- monoclinic HfO2, C_O-V_O pair, O sites with 4 Hf ligands, mean bond length 2.20 Å, and 3 Hf ligands, mean bond length 2.08 Å, net spin moment 0 μB when the charge is 0 and 1 μB when it is -1: DD-r2SCAN generalised configuration coordinate offset ΔQ between the 0 and -1 charge states 3.33 amu^½ Å, largest single-atom relaxation between charge states 0 and -1 0.16 Å
- zinc-blende CSi, W_Si defect, total magnetic moment 0 μB for q = +2 and 1 μB for q = +1: HISS generalised configuration coordinate offset ΔQ between the +2 and +1 charge states 0.61 amu^½ Å, largest single-atom relaxation between charge states +2 and +1 0.05 Å
- 2H-AlN, Al_N defect, total magnetic moment 1 μB for q = -1 and 0 μB for q = -2: HSE06 generalised configuration coordinate offset ΔQ between the -1 and -2 charge states 1.46 amu^½ Å, largest single-atom relaxation between charge states -1 and -2 0.13 Å
- diamond cubic Si (Fd-3m, cubic), Pt_Si-Sb_Si pair, total magnetic moment 1 μB for q = 0 and 0 μB for q = -1: HSE06 (remark: the spin is unsure) generalised configuration coordinate offset ΔQ between the 0 and -1 charge states 4.13 amu^½ Å, largest single-atom relaxation between charge states 0 and -1 0.21 Å
- wurtzite GaN (P6_3mc, hexagonal), Li_Ga-Mg_Ga pair, total magnetic moment 1 μB for q = -2 and 0 μB for q = -3: HISS (remark: the pair isn't bound at some charges) generalised configuration coordinate offset ΔQ between the -2 and -3 charge states 1.77 amu^½ Å, largest single-atom relaxation between charge states -2 and -3 0.24 Å